Computed values

formula	symmetry	system	theory	remark	result
YSbS3	P21/m	N on S's site, site 2e at 0.46 0.25 0.33, in the growth that favours it most	r2SCAN+rVV10 with HSE06 band edges	-	formation energy with Fermi level at valence band top (charge +3) 3.30 eV; formation energy with Fermi level at valence band top (charge +2) 2.35 eV; formation energy with Fermi level at valence band top (charge +1) 2.48 eV; formation energy with Fermi level at valence band top (charge -1) 3.08 eV
γ-Ge3N4	Fd-3m	Ga on Ge's site, site 8a at 0.12 0.12 0.12, in equilibrium with the phases into which the crystal would decompose	r2SCAN with HSE06 band edges	further charges may be stable	formation energy with Fermi level at valence band top (charge -1) 2.68 eV
BaSrO₂	R3̄m	N atom occupying an O lattice site, under the most favorable growth conditions for the defect	r2SCAN with HSE06 band edges	-	formation energy with Fermi level at valence band top (charge +3) -1.83 eV; formation energy with Fermi level at valence band top (charge +2) -1.13 eV; formation energy with Fermi level at valence band top (charge +1) -0.05 eV; formation energy with Fermi level at valence band top (charge 0) 1.29 eV; formation energy with Fermi level at valence band top (charge -1) 3.75 eV
Cu₂MgSiSeS₃	Cm	Si vacancy, under the most favorable growth conditions for the defect	r2SCAN with HSE06 band edges	further charges may be stable	formation energy with Fermi level at valence band top (charge +2) 2.64 eV; formation energy with Fermi level at valence band top (charge +1) 3.20 eV; formation energy with Fermi level at valence band top (charge -1) 4.53 eV; formation energy with Fermi level at valence band top (charge -2) 6.08 eV; formation energy with Fermi level at valence band top (charge -3) 8.21 eV; formation energy with Fermi level at valence band top (charge -4) 10.78 eV